First-principles data

bare Cu(111), reaction Hf(NMe2)4 → C8H23HfN4* + H* (by C-H scission; Hf(NMe2)4 = tetrakis(dimethylamido)hafnium) at a full inhibitor layer of thiophene (bound by thiophene → C4H3S* + ½ H2; 4.7 per nm²), 1.48 nm² cell | r2SCAN+rVV10 (remark: an unconfirmed saddle; the inhibitors move aside, over an unknown barrier) | transition-state Bader charge of the reacting Cu atom: 0.08 e | transition-state Bader charge of the reacting C atom: 0.57 e | transition-state Bader charge of the reacting H atom: -0.20 e